DFT results

[rev-vdW-DF2//r²SCAN+rVV10] H-terminated Si(111) (one H per surface Si atom), etch step (*Si)GeF3 + H2O(g) → *SiH + GeF3(OH)(g) (H2O breaking the last Ge-Si back bond), simulation box with 1.15 nm² in-plane area (remark: not checked against measurements): E_ads = E(surface + reactant) − E(surface) − E(reactant) = -0.28 eV, relative energy of the separated products (separated reactants = 0) = 0.62 eV, reaction energy ΔEr (free reactants to adsorbed products, desorption excluded) = 0.37 eV, desorption energy E_des of the volatile product = 0.25 eV
[RPBE//r²SCAN+rVV10] alpha-cristobalite SiO2 (101) surface, single silanol coverage 4.9 /nm², reaction O-H* + Hf(OMe)4 → O-Hf(OMe)3* + MeOH (first ligand exchange), slab model with a 1.63 nm² lateral cell (remark: not checked against measurements): adsorption energy before reaction, E(adsorbed) − E(separated) = 0.13 eV, reaction energy after desorption of the gaseous product, relative to the separated reactants = -0.19 eV, E(adsorbed products) − E(separated reactants), before desorption = -0.42 eV, energy of desorption of the gaseous product = 0.23 eV
[RPBE//r²SCAN+rVV10] otherwise H-passivated Si(001)-2×1 surface, reaction B2H6(g) → BH3* + BH3(g) (dissociative adsorption; one BH3 stays on the Si atom) at the two atoms of one dimer (bare Si and bare Ge), slab model with a 2.36 nm² lateral cell (remark: not checked against measurements): adsorption energy before reaction, E(adsorbed) − E(separated) = 0.15 eV, reaction energy after desorption of the gaseous product, relative to the separated reactants = 1.09 eV, best-site reaction energy including product desorption, from separated reactants to separated products (best of the sites found) = 0.52 eV
[rev-vdW-DF2//r²SCAN+rVV10] Ge(100)-(2×1), with one Br on each dimer atom, etch step (*Ge)2(*GeBr)GeBr + HBr(g) → (*Ge)(*GeBr)GeBr2 + *GeH (HBr breaking the Ge-Ge back bond), 1.28 nm² cell (remark: not checked against measurements): E_ads = E(surface + reactant) − E(surface) − E(reactant) = -0.20 eV, reaction energy from separated reactants to product = 0.40 eV